First-principles data

- Ni2Pt2GeSi3 (Pm): RPBE (remark: doubtful: it includes the strain energy of another functional's geometry) ΔE_f -0.5 eV/atom
- alpha-GeSe: rev-vdW-DF2 ΔE_f -0.2 eV/atom [experiment: formation enthalpy -50.3 kJ/mol, or -0.26066 eV/atom (298.15 K)]
- Sb₄Se₃Te₃ (C2/m, monoclinic): rev-vdW-DF2 ΔE_f -0.2 eV/atom
- ReMoS₃Se (Pm, monoclinic), atomically thin sheet, 1 layer: PET-OMat-S (machine-learned potential) (remark: doubtful: it includes the strain energy of another functional's geometry) ΔE_f -0.6 eV/atom